Computed values

r2SCAN+U gives SmVO4 [#14] a density of 5.67 g/cm^3 and an energy relative to competing phases of 50 meV atom⁻¹. r²SCAN predicts that Ag2ZnSnS4 [Pc] has a density of 4.76 g/cm^3, an energy relative to competing phases of -10 meV atom⁻¹ and a cohesive energy Ec of 3.28 eV/atom. As measured, Ag2ZnSnS4 (pirquitasite, I-4) has a density of 4.822 g/cm³ (X-ray density, natural mineral). vdW-DF-cx predicts that In2Sn2Te3 [#166] has a density of 6.55 g/cm^3 and an electronic DOS g(EF) of 0.298 per eV per atom. PBEsol predicts that ordered ZnHf0.5Ti0.5N2 [#7] has a density of 7.66 g/cm^3 and an energy relative to competing phases of 30 meV atom⁻¹. r2SCAN+rVV10 gives PbSn3O8 [#148] a density of 8.39 g/cm^3, an energy relative to competing phases of 71 meV atom⁻¹ and a cohesive energy Ec of 4.68 eV/atom. r²SCAN gives Ba4Ga6O12Te [#217] a density of 4.48 g/cm^3, an energy relative to competing phases of 27 meV atom⁻¹ and a cohesive energy Ec of 5.07 eV/atom. r²SCAN gives SnSe [#11] a density of 5.88 g/cm^3, an energy relative to competing phases of 18 meV atom⁻¹ and a cohesive energy Ec of 3.33 eV/atom. Experiment gives SnSe (Pnma) a density of 6.179 g/cm³ and a cohesive energy of 619 kJ/mol, or 3.21 eV per atom (heats of formation). r²SCAN predicts that IrB [F-43m] has a density of 13.04 g/cm^3, an energy relative to competing phases of 264 meV atom⁻¹ and a cohesive energy Ec of 6.65 eV/atom. r2SCAN+U predicts that Zn4MnO5 [#119] has a density of 5.45 g/cm^3 and an energy relative to competing phases of 13 meV atom⁻¹. r²SCAN predicts that MgZn4InAlO8 [#14] has a density of 5.34 g/cm^3, an energy relative to competing phases of 16 meV atom⁻¹ and a cohesive energy Ec of 4.55 eV/atom. PBEsol predicts that V3P2S [#194] has a density of 5.34 g/cm^3, an energy relative to competing phases of 5 meV atom⁻¹ and an electronic DOS g(EF) of 0.54 per eV per atom. r²SCAN gives ordered PbHf0.25Ti0.75O3 [#107] a density of 8.40 g/cm^3, an energy relative to competing phases of 14 meV atom⁻¹ and a cohesive energy Ec of 5.88 eV/atom. r²SCAN gives NaCl-type LaO a density of 7.50 g/cm^3, an energy relative to competing phases of 13 meV atom⁻¹ and an electronic DOS g(EF) of 0.51 per eV per atom. r2SCAN+rVV10 predicts that AgAuIn2S4 [#121] has a density of 5.74 g/cm^3, an energy relative to competing phases of 94 meV atom⁻¹ and a cohesive energy Ec of 3.52 eV/atom. r2SCAN+rVV10 gives CsGeCl3 [I-43m] a density of 3.37 g/cm^3, an energy relative to competing phases of -14 meV atom⁻¹ and a cohesive energy Ec of 3.35 eV/atom. When CsGeCl3 (hexagonal) is measured, the density is 3.15 g/cm³ (298 K). r²SCAN gives Rb2Co2PtTe6 [#162] a density of 6.09 g/cm^3, an energy relative to competing phases of 54 meV atom⁻¹ and a cohesive energy Ec of 3.24 eV/atom. r²SCAN predicts that post-perovskite CaSnO3 has a density of 5.64 g/cm^3, an energy relative to competing phases of 33 meV atom⁻¹ and a cohesive energy Ec of 5.24 eV/atom. As measured, CaSnO3 (perovskite type, Pnma) has a density of 5.572 g/cm³ (X-ray cell volume). r2SCAN+U gives Ta5V7O24 [#6] a density of 6.97 g/cm^3 and an energy relative to competing phases of 15 meV atom⁻¹. r2SCAN+rVV10 predicts that NiPtS2Br2 [#164] has a density of 6.24 g/cm^3, an energy relative to competing phases of 10 meV atom⁻¹ and a cohesive energy Ec of 3.92 eV/atom. r²SCAN gives MgAl2S4 [Cmcm] a density of 2.14 g/cm^3, an energy relative to competing phases of 38 meV atom⁻¹ and a cohesive energy Ec of 4.32 eV/atom. r²SCAN gives HoRhGe2 [Immm] a density of 9.24 g/cm^3, an energy relative to competing phases of -13 meV atom⁻¹ and an electronic DOS g(EF) of 0.25 per eV per atom. r²SCAN gives Li2In3Sn3 [#44] a density of 5.35 g/cm^3, an energy relative to competing phases of 13 meV atom⁻¹, a cohesive energy Ec of 2.72 eV/atom and an electronic DOS g(EF) of 0.27 per eV per atom. PBEsol predicts that scheelite-type ZrSiO4 has a density of 5.19 g/cm^3 and an energy relative to competing phases of 55 meV atom⁻¹. Experiment gives it a density of 5.19 g/cm³ (scheelite type). r²SCAN gives Cr2S3 [R-3c] a density of 3.88 g/cm^3, an energy relative to competing phases of 8 meV atom⁻¹ and a cohesive energy Ec of 4.19 eV/atom. Experiment gives Cr2S3 (phase not stated) a density of 3.77 g/cm³ (292 K) and a cohesive energy of 4.05 eV per atom (heats of formation). PBEsol gives Pt2B [#194] a density of 17.74 g/cm^3, an energy relative to competing phases of 31 meV atom⁻¹ and an electronic DOS g(EF) of 0.64 per eV per atom. r2SCAN+rVV10 gives Sc2NiCu [#225] a density of 5.48 g/cm^3, an energy relative to competing phases of 5 meV atom⁻¹, a cohesive energy Ec of 4.73 eV/atom and an electronic DOS g(EF) of 0.68 per eV per atom. r2SCAN+rVV10 gives Tl2Hg2ZnS4 [#15] a density of 7.50 g/cm^3, an energy relative to competing phases of 26 meV atom⁻¹ and a cohesive energy Ec of 2.69 eV/atom. r²SCAN gives Cu2BeBS4 [#121] a density of 3.81 g/cm^3, an energy relative to competing phases of 43 meV atom⁻¹, a cohesive energy Ec of 4.26 eV/atom and an electronic DOS g(EF) of 0.57 per eV per atom. r²SCAN predicts that AgMn4O8 [Cm] has a density of 5.56 g/cm^3, an energy relative to competing phases of 13 meV atom⁻¹ and a cohesive energy Ec of 4.80 eV/atom. r²SCAN predicts that AlSI [P213] has a density of 3.15 g/cm^3, an energy relative to competing phases of 69 meV atom⁻¹ and a cohesive energy Ec of 3.59 eV/atom. r²SCAN gives Ir2ZnSn2 [#116] a density of 12.70 g/cm^3, an energy relative to competing phases of 99 meV atom⁻¹, a cohesive energy Ec of 4.60 eV/atom and an electronic DOS g(EF) of 0.128 per eV per atom. r²SCAN predicts that Cs2SnBr2F2 [#62] has a density of 4.16 g/cm^3, an energy relative to competing phases of 15 meV atom⁻¹ and a cohesive energy Ec of 3.48 eV/atom.